Simulation summary

According to HSE, a neutral N vacancy in Al6C3N2 (R-3m) (33-atom cell) (remark: doubtful) has a calculated largest spacing between adjacent energy levels near the Fermi level of 0.840 eV and a M_tot per cell of 1 μ_B.
At the HSE06@PBE level, trigonal MoSeTe3W (P3m1) (remark: doubtful: the step to a band edge, which was taken from another method's bands, may not hold here) shows a calculated largest spacing between adjacent energy levels near the Fermi level of 1.089 eV and a calculated gap between the highest occupied and lowest unoccupied levels of 1.089 eV.
At the revPBE level, a neutral gallium monovacancy in zinc blende gallium phosphide (simulation box of 32 atoms) (remark: doubtful: the moment doesn't fit the electron count, so bands are partly filled on this k-mesh) shows a calculated largest spacing between adjacent energy levels near the Fermi level of 1.359 eV and a calculated gap between the highest occupied and lowest unoccupied levels of 0.000 eV. Experiment gives undoped GaP (zincblende, F-43m) a band gap of 2.27 eV (300 K, indirect).
At the GGA-PBE level, neutral antisite phosphorus on the gallium sublattice in orthorhombic AlAs2Ga2P (Imm2) (simulation box of 30 atoms) shows a calculated largest spacing between adjacent energy levels near the Fermi level of 0.524 eV and a calculated gap between the highest occupied and lowest unoccupied levels of 0.352 eV.
According to vdW-DF, a neutral beryllium interstitial in tetragonal BeLiP (P4/nmm) (simulation box of 48 atoms) has a calculated largest spacing between adjacent energy levels near the Fermi level of 1.357 eV and a calculated gap between the highest occupied and lowest unoccupied levels of 0.000 eV.
According to GGA-PBEsol, a neutral O interstitial in HfTiO4 (P21) (24-atom cell) has a calculated largest spacing between adjacent energy levels near the Fermi level of 2.428 eV and a calculated gap between the highest occupied and lowest unoccupied levels of 2.428 eV. Experimentally, HfTiO4 (orthorhombic, Pbcn) has an optical gap of 3.42 eV (film, annealed, indirect allowed transition, XPS Hf:Ti 0.38:0.62, optical absorption).
At the HSE06@PBE level, Ge substituting for Si in β-Si3N4 (P63/m) (1 in 12) shows a calculated largest spacing between adjacent energy levels near the Fermi level of 5.602 eV and a calculated gap between the highest occupied and lowest unoccupied levels of 5.602 eV. Measurements on undoped Si3N4 (amorphous) find a band gap of 5.0 eV (stoichiometric).
According to HSE06@PBE, trigonal Al2GaInO6 (P-3m1) has a calculated largest spacing between adjacent energy levels near the Fermi level of 4.140 eV and a calculated gap between the highest occupied and lowest unoccupied levels of 4.140 eV.
According to GGA-PBEsol, monoclinic Cd2S3Te3Zn4 (Cm) has a calculated largest spacing between adjacent energy levels near the Fermi level of 0.634 eV and a calculated gap between the highest occupied and lowest unoccupied levels of 0.634 eV.
According to HSE03, neutral antisite selenium on the sulfur sublattice (next to 3 Be and 1 Mg) in trigonal BeMg2S2Se (P3m1) (simulation box of 24 atoms) has a calculated largest spacing between adjacent energy levels near the Fermi level of 3.322 eV and a calculated gap between the highest occupied and lowest unoccupied levels of 3.322 eV.
According to HSEsol, an atomically thin sheet of BiSbSnTe4 has a calculated largest spacing between adjacent energy levels near the Fermi level of 0.997 eV and a calculated gap between the highest occupied and lowest unoccupied levels of 0.997 eV.
At the HSEsol level, tetragonal CaO6SrTi2 (I-42m) shows a calculated largest spacing between adjacent energy levels near the Fermi level of 3.579 eV and a calculated gap between the highest occupied and lowest unoccupied levels of 3.579 eV.
According to rVV10, Li3AlGa2S3Se3 (Cm) has a calculated largest spacing between adjacent energy levels near the Fermi level of 0.603 eV and a calculated gap between the highest occupied and lowest unoccupied levels of 0.603 eV.
At the GGA-PBEsol level, a neutral gallium monovacancy in monoclinic AlGaIn2N4 (Pm) (simulation box of 32 atoms) shows a calculated largest spacing between adjacent energy levels near the Fermi level of 0.412 eV.
According to PBE0, cubic lithium antimonide (Fm-3m) has a calculated largest spacing between adjacent energy levels near the Fermi level of 1.909 eV and a calculated gap between the highest occupied and lowest unoccupied levels of 1.909 eV. Experimentally, it has a band gap of 1.25 eV (β).
At the PBE+D3(BJ) level, Cd substituting for Ga (site 1 of 3) in InGa3Se3S (P3m1) (3.7% Cd) shows a calculated largest spacing between adjacent energy levels near the Fermi level of 0.341 eV and a calculated gap between the highest occupied and lowest unoccupied levels of 0.000 eV.